Compound, Space group, System, Theory, Remark, Result
V6RhCu, "Pm-3, No. 200", "neutral copper vacancy defect, 32-atom supercell, elemental reference states", r2SCAN meta-GGA, -, energy of formation 3.02 eV
Ga8N7P, Cm, "neutral Ga vacancy (site 4 of 6), 32-atom cell, from the pure elements", DFT (PBEsol), -, energy of formation 2.89 eV
zircon-type lutetium orthovanadate, "I4_1/amd, No. 141", "tantalum-for-lutetium substitution, 1-in-6 replacement", PBEsol+DMFT, -, maximum long-time d-shell magnetic moment in the paramagnetic phase 0.963 μ_B; maximum equal-time d-shell moment 1.608 μ_B
Ba2CaB2S6 (100) surface, "C2/m, No. 12", thickness t = 14.9 Å, MS-PBEl, -, electron affinity (EA) 1.87 eV
SnSiGe2, Pmm2, "neutral Sn-on-Si antisite (site 3 of 3), 32-atom cell, from the pure elements", SCAN, doubtful: it includes the strain energy of another functional's geometry, energy of formation -0.11 eV
In6Ga2TeSe7, -, "cadmium-for-indium substitution (site 3 of 6) in a sheet, 1-in-12 replacement", r2SCAN meta-GGA, -, electron affinity (EA) 5.58 eV
RhAg6Au2, "Immm, No. 71", -, PET-OMat-S (machine-learned potential), -, v_t (polycrystal) 1.501 km/s; elastic-constant Debye temperature T_D 194.8 K
Mg3RhPt2 (10-10) surface, "P-3m1, No. 164", thickness t = 11.4 Å, r2SCAN meta-GGA, -, D(E) averaged from about 0.2 eV below to about 0.2 eV above E_F 0.376 states/eV per atom
PbRuO3, "P2_1/m, No. 11", -, r2SCAN meta-GGA, doubtful, electron effective mass 1.37 m₀
Ni2Si3, P63/mmc, -, HSE06 hybrid DFT, -, D(E) averaged from about 0.4 eV below to about 0.4 eV above E_F 0.227 states/eV per atom
BaAg3Sb2, C2/m, -, r2SCAN meta-GGA, -, ΔH_f -0.46 eV/atom
polonium (10-11) surface, "R-3m, No. 166", thickness t = 13.1 Å, HSE06 hybrid DFT, -, D(E) averaged from about 0.2 eV below to about 0.2 eV above E_F 0.403 states/eV per atom
RbKC2 (010) surface, "Pnma, No. 62", thickness t = 5.7 Å, DFT (PBEsol), -, γ_surf 0.25 J m-2
Cu2Ti3O8, C2/m, "neutral Ti vacancy (site 2 of 2), 26-atom cell, from the pure elements", MACE-MPA-0 (machine-learned potential), not the ground state, energy of formation 11.85 eV
YGaO3, "R-3c, No. 167", -, r2SCAN meta-GGA, -, atomic volume 11.0 Å3/atom
Rb2PBr5, -, "(100) film, ≈12-Å-thick layer with the outermost Br substituted by Cl, indices in the ordered crystal's lattice basis", DFT (PBEsol), -, electron affinity (EA) 3.31 eV
MgYNiCu, F-43m, "neutral Cu vacancy, 32-atom cell", rMS-RPBEl, -, D(E) averaged from about 0.4 eV below to about 0.4 eV above E_F 0.670 states/eV per atom
Pd4Te (001) surface, "P-42_1c, No. 114", thickness t = 8.6 Å, r2SCAN+SOC, doubtful: it includes the strain energy of another functional's geometry, γ_surf 1.14 J m-2
Ac2S2Te (10-11) surface, "P-3m1, No. 164", thickness t = 11.1 Å, DFT (PBEsol), -, calculated minimum vertical band gap 1.187 eV
Y3PSbAs, "C2/m, No. 12", -, BEEF-vdW, -, D(E) averaged from about 0.4 eV below to about 0.4 eV above E_F 0.149 states/eV per atom
Y2Ir4CuP3, P-4m2, "S substituting for P (4-fold site), 1 in 12", DFT (PBEsol), "doubtful: the average over energy may be far from the value at the Fermi level itself, and can even change the other way", D(E) averaged from about 0.4 eV below to about 0.4 eV above E_F 0.384 states/eV per atom
NaAg3ZrSe2S2, "Cmm2, No. 35", -, r2SCAN+rVV10, -, electron effective mass 0.31 m₀
Hf3Zr2Mn, Cmmm, "(100) surface, 4.9 Å film", DFT (PBEsol), -, calculated bandgap 0.00 eV
HfMnIrRh, "F-43m, No. 216", "neutral manganese-on-rhodium antisite, supercell size: 32 atoms", PBEsol+DMFT, -, maximum long-time d-shell magnetic moment in the paramagnetic phase 3.974 μ_B; maximum equal-time d-shell moment 4.072 μ_B